Computed values

r2SCAN+SOC predicts that SnPbGe₃Si₃ (space group Pm, no. 6) has a density of states within about 0.2 eV of the Fermi level of 0.036 states/eV per atom.
r2SCAN meta-GGA gives TiCuIn (space group P6₃/mmc, no. 194) a density of states within about 0.2 eV of the Fermi level of 0.844 states/eV per atom, a shear modulus (Hill average) of 56.55 GPa, a Young's modulus (Hill average) of 146.3 GPa, an elastic constant C11 of 206.3 GPa, an elastic constant C12 of 104.0 GPa and an elastic constant C13 of 67.70 GPa.
LDA (VWN) gives HfTiSe₂Te₂ (space group P2/m, no. 10) (+1% [010] uniaxial strain) a density of states within about 0.2 eV of the Fermi level of 0.332 states/eV per atom.
HSE06 hybrid DFT gives LaMo₂Sn₂C (space group P4/mmm, no. 123) a density of states within about 0.2 eV of the Fermi level of 0.399 states/eV per atom, a shear modulus (Hill average) of 87.37 GPa, a Young's modulus (Hill average) of 219.2 GPa, an elastic constant C11 of 316.8 GPa, an elastic constant C12 of 78.60 GPa and an elastic constant C13 of 85.75 GPa.
LDA (VWN) gives Sc₃N₂ (space group R-3m, no. 166) a density of states within about 0.2 eV of the Fermi level of 0.618 states/eV per atom.
GGA-PBEsol gives Cu2SiTe3 (space group Imm2) a density of states within about 0.2 eV of the Fermi level of 0.139 states/eV per atom.
WC gives ErPtBi (space group F-43m, no. 216) (remark: doubtful: the run may have ended in a false, metastable or unconverged electronic or spin state) a density of states within about 0.2 eV of the Fermi level of 6.061 states/eV per atom, a mean Fermi velocity of 0.379 10⁵ m/s, a spin polarisation near the Fermi level of -94.40 % and a largest spin moment on one atom of 2.572 μB.
optB88-vdW predicts that WMo₂ (space group P-1, no. 2) has a density of states within about 0.2 eV of the Fermi level of 0.598 states/eV per atom.
GGA-PBEsol gives ZrTiCo₂Cu₂In₂ (space group P-4m2, no. 115) a density of states within about 0.2 eV of the Fermi level of 0.909 states/eV per atom.
r2SCAN+rVV10 gives ZrMoSe₄ (space group C2/m, no. 12) a density of states within about 0.2 eV of the Fermi level of 0.294 states/eV per atom, a spin polarisation near the Fermi level of 88.91 % and a largest spin moment on one atom of 1.739 μB.
OFR2 predicts that SrPb₂Bi (space group P4/mmm, no. 123) (under biaxial strain of -0.8% in the (110) plane) has a density of states within about 0.2 eV of the Fermi level of 0.578 states/eV per atom, a mean Fermi velocity of 6.106 10⁵ m/s, an energy relative to the unstrained cell of 1.317 meV/atom and a mean in-plane stress, positive in tension of -0.619 GPa.
GGA-PBEsol predicts that Nb₅Ir (space group Cmmm, no. 65) has a density of states within about 0.2 eV of the Fermi level of 0.582 states/eV per atom, a shear modulus (Hill average) of 86.31 GPa, a Young's modulus (Hill average) of 228.9 GPa, a Poisson's ratio (Hill average) of 0.326, a longitudinal speed of sound in a polycrystal of 5.558 km/s and a transverse speed of sound in a polycrystal of 2.824 km/s.
r2SCAN meta-GGA gives Ir₂Au (space group Fd-3m, no. 227) a density of states within about 0.2 eV of the Fermi level of 1.039 states/eV per atom, a spin polarisation near the Fermi level of -53.35 %, a largest spin moment on one atom of 0.683 μB, a Drude plasma energy (mean over directions) of 5.255 eV and a resistivity times mean free path, ρλ (mean over directions) of 9.800 10⁻¹⁶ Ω m².
BLYP predicts that AgCu2Ga (space group P4/mmm) (on the lattice of RhCu2Ga) has a density of states within about 0.2 eV of the Fermi level of 0.294 states/eV per atom and a mean Fermi velocity of 10.76 10⁵ m/s.
MS2 predicts that FeCoAl₂ (space group Fm-3m, no. 225) (at 5 GPa) has a density of states within about 0.2 eV of the Fermi level of 0.412 states/eV per atom and a mean Fermi velocity of 4.967 10⁵ m/s.
r2SCAN+D3(BJ) predicts that 1T-TiSe₂ (space group P-3m1, no. 164) (+1.2% [1-100] uniaxial strain) has a density of states within about 0.2 eV of the Fermi level of 0.226 states/eV per atom, a mean Fermi velocity of 3.107 10⁵ m/s, an energy relative to the unstrained cell of 1.135 meV/atom and a uniaxial stress, positive in tension of 1.328 GPa.
HSE06 hybrid DFT predicts that ordered Sn₀.₂₅Si₀.₂₅Ge₀.₅ (space group P3m1, no. 156) (under biaxial strain of +2% in the (0001) plane) has a density of states within about 0.2 eV of the Fermi level of 0.021 states/eV per atom.
HSE12s predicts that Ti₃S₂Se₄ (space group P-3m1, no. 164) (with the lattice vectors of Ge₃S₂Se₄) has a density of states within about 0.2 eV of the Fermi level of 0.096 states/eV per atom.
optB88-vdW gives Pt₅AgSi (space group P4/mmm, no. 123) a density of states within about 0.2 eV of the Fermi level of 0.763 states/eV per atom.
GGA-PBEsol predicts that TiSiCSn (space group R3m, no. 160) has a density of states within about 0.2 eV of the Fermi level of 0.868 states/eV per atom, a mean Fermi velocity of 2.056 10⁵ m/s, a spin polarisation near the Fermi level of 1.88 % and a largest spin moment on one atom of 0.354 μB.
HSE06 hybrid DFT predicts that HfZrNi₄B₄ (space group Cmmm, no. 65) (+3.6% shear deformation between [001] and [010]) has a density of states within about 0.2 eV of the Fermi level of 0.338 states/eV per atom, an energy relative to the unstrained cell of 7.281 meV/atom and a shear stress of 6.295 GPa.
r2SCAN-L gives LaRhSi3 (space group I4mm) a density of states within about 0.2 eV of the Fermi level of 0.365 states/eV per atom.
GGA-PBEsol predicts that CaZnGe (space group P4/nmm, no. 129) has a density of states within about 0.2 eV of the Fermi level of 0.187 states/eV per atom, a shear modulus (Hill average) of 38.27 GPa, a Young's modulus (Hill average) of 94.04 GPa, an elastic constant C11 of 118.0 GPa, an elastic constant C12 of 20.49 GPa and an elastic constant C13 of 36.03 GPa.
LAK gives Pt₃Au₅ (space group R-3m, no. 166) (remark: doubtful) a density of states within about 0.2 eV of the Fermi level of 0.415 states/eV per atom.